Ti2NbGe6 in C222, (001) surface, 13.5 Å film / HSEsol / D(E) averaged from about 0.2 eV below to about 0.2 eV above E_F 0.483 states/eV per atom
rhombohedral Rh3Cu in #166, (10-10) surface plane, 7.7 Å thick layer / DFT (PBEsol) / D(E) averaged from about 0.2 eV below to about 0.2 eV above E_F 1.478 states/eV per atom
tetragonal Co2NiAl in #119, (100) surface plane, 9.1 Å thick layer / mBEEF / magnetic moment 0.8 μB per atom
orthorhombic Ti2Rh in #63, (001) surface plane, 6.5 Å thick layer / HSE06 hybrid DFT (remark: doubtful: it includes the strain energy of another functional's geometry) / specific surface energy 2.1 J/m^2